Calculated properties

* La2Zn4SnGe3 (C222), In substituting for Ge (4-fold site), 1 in 9: DFT (PBEsol) substitutional energy 0.05 eV
* RbBS2(11-20) surface (#167), 7.9 Å film: HISS+SOC E_vac − E_CBM 0.70 eV
* Ba2AuP (I4/mmm): PET-OMat-S+D3(BJ) (machine-learned potential) bulk modulus 40 GPa
* HfVS2Se2 (#8), free-standing 2D crystal, 2 layers: HSE06+D3(BJ) mean density of states in a window of roughly ±0.2 eV centred on EF 0.144 states/eV per atom, electron spin polarization in an energy window around EF 41.36 %, maximum local spin moment 1.457 μB
* 3R-AgGaO2, Br_O defect, 1 in 14: hybrid DFT (HSE06) (remark: doubtful: it includes the strain energy of another functional's geometry) substitutional energy 4.10 eV
* ordered Mg0.5Zn0.5S (#156): DFT (PBEsol) volume 20.9 Å^3/atom
* HfZr2TiS8 (P3m1), V substituting for Ti, 1 in 4: DFT (LDA) theoretical highest occupied to lowest unoccupied eigenvalue gap 0.000 eV
* BaSrRhGe(11-20) surface (#160), 4.3 Å film: DFT (PBEsol) γ_surf 0.62 J/m2